We ran rev-vdW-DF2 on the reaction Al(dmap)(CH3)2* → Al(dmap)(CH3)* + CH3* on Al-terminated Ni2Al3(10-11) (dmap: 1-dimethylamino-2-propoxide) (remark: this method puts whole depositions too far uphill) and found that its energy of reaction with all species adsorbed separately is -0.75 eV.

When the ligand transfer Cl* + Sn(acac)2 → acac* + SnCl(acac), which hands acac to a top Ni atom (originally bonded to 5 Cl) on NiCl2(10-14) (1.44 nm² cell) is calculated with RPBE//r²SCAN+rVV10 (remark: not checked against measurements), the overall reaction energy, separated reactants to separated products is 0.04 eV.

When the reaction F* + SiMe3* → SiMe3F (ligand's removal by a reducing agent's fragment; following SiMe3F → SiMe3* + F*; the grafted Si is bonded to three Ru of the surface) on bare Ru(0001) facet (1.01 nm² surface cell) is calculated with r²SCAN+rVV10 (remark: not checked against measurements), the reaction energy to the separated products is 0.64 eV.

We ran RPBE//rev-vdW-DF2 on NH3* → NH2* + H* on ethylbenzene-precovered Mo(321) (1.2 molecules/nm²) (1.67 nm² cell, PhEt: ethylbenzene) (remark: not checked against measurements) and found that its energy of reaction with all species adsorbed separately is -1.32 eV.

We ran r²SCAN+rVV10//rev-vdW-DF2 on the reaction CCCC(C)O* → CCCCC* + O* on Al/Cu-terminated η2-CuAl(001) (axes b < c < a) (remark: not checked against measurements; the surface itself rearranges) and found that its energy of reaction with all species adsorbed separately is -0.49 eV.

When detachment of the cod ligand from Pt(CH3)(cod)* on Pt(111), with cod staying adsorbed (cod: 1,5-cyclooctadiene) is calculated with rev-vdW-DF2 (remark: this method puts whole depositions too far uphill), the energy of reaction with all species adsorbed separately is 0.07 eV.

When the reaction O-Hf(NMe2)3* + O → O-HfO(NMe2)2* + NMe2 (ligand's substitution by a radical; following O-H* + Hf(NMe2)4 → O-Hf(NMe2)3* + HNMe2; the grafted Hf is bonded to two O of the surface) on hydroxylated m-HfO2(-111) (2.3 terminal OH nm⁻², 2.3 bridging OH nm⁻²) (1.31 nm² surface cell) is calculated with rev-vdW-DF2//r²SCAN+rVV10 (remark: not checked against measurements), the reaction energy ΔE, separated reactants → separated products is -1.18 eV.

When the reaction OH* + AcOH → OAc* + H2O (surface group's replacement) on La2O3 (0001) (hexagonal, hydroxylated, 10.0 OH/nm²) (1.20 nm² surface cell) is calculated with RPBE//r²SCAN+rVV10 (remark: not checked against measurements), the E(separated products, best site found) − E(separated reactants) is -0.45 eV.

We ran r²SCAN+rVV10//rev-vdW-DF2 on the reaction Cu(CF3C(O)CC(CF3)O)(hfac)* → Cu(hfac)* + CF3C(O)CC(CF3)O* on Al/Cu-terminated θ-CuAl2(101) (hfac: hexafluoroacetylacetonate) (remark: this method puts whole depositions too far uphill; the surface itself rearranges) and found that its energy of reaction with all species adsorbed separately is -2.10 eV.

When the reaction CH3OH* → CH3* + OH* on Ir(211) precovered with 9.1 CO per nm² (1.09 nm² cell) is calculated with optB88-vdW//rev-vdW-DF2 (remark: not checked against measurements), the energy of reaction with all species adsorbed separately is 0.43 eV.

When the reaction O-Ti(NMe2)3* + O → O-Ti(NMe2)2(NMeCH2)* + OH (hydrogen abstraction by a radical; following O-H* + Ti(NMe2)4 → O-Ti(NMe2)3* + HNMe2; the grafted Ti is bonded to one O of the surface) on hydroxylated anatase TiO2(001) with 4.7 terminal OH/nm² (1.28 nm² surface cell) is calculated with rev-vdW-DF2//r²SCAN+rVV10 (remark: not checked against measurements; its electronic state is in doubt; the starting surface has a lower form), the reaction energy ΔE, separated reactants → separated products is -1.63 eV.

When the reaction WO(C6H6)* → W(C6H6)* + O* on W(110) is calculated with r²SCAN+rVV10//rev-vdW-DF2 (remark: this method puts whole depositions too far uphill; an adsorbate's ring lies on the surface, and has nearly left its metal), the energy of reaction with all species adsorbed separately is -0.02 eV.

We ran HSE06-D3(BJ)//r²SCAN+rVV10 on the reaction PHC(CH3)3* → PC(CH3)3* + H* (decomposition of an adsorbed fragment; the group's H moves to a surface Ge atom that is three or more bonds from its site, and its P atom bonds to a surface Ge atom that is two bonds from its site) at the two atoms of one dimer (Ge-PHC(CH3)3 and Ge-H) on otherwise clean Ge(001)-2×1 (2.56 nm² cell) (remark: not checked against measurements) and found that its ΔE_rxn is 0.34 eV and its reaction energy into the product at the optimal site identified is 0.18 eV.

We ran rev-vdW-DF2 on the conversion of surface-bound Al(CH3)3 and RhCl(CO)2 into surface-bound Al(CH3)3Cl and Rh(CO)2 on Rh(100) (remark: this method puts whole depositions too far uphill) and found that its energy of reaction with all species adsorbed separately is 0.95 eV.

When the ligand transfer F* + HBr → Br* + HF, which hands Br to a top Mg atom (originally bonded to 5 F) on (110) facet of MgF2 (1.58 nm² surface cell) is calculated with RPBE//r²SCAN+rVV10 (remark: not checked against measurements; the ligand ends on another atom), the overall reaction energy, separated reactants to separated products is 0.62 eV.

When the reaction Al(CH3)2ClF* + ZrF3* → Zr(CH3)F3* + Al(CH3)ClF* on Al-terminated D023-ZrAl3(110) is calculated with optB88-vdW//rev-vdW-DF2 (remark: this method puts whole depositions too far uphill), the energy of reaction with all species adsorbed separately is -0.66 eV.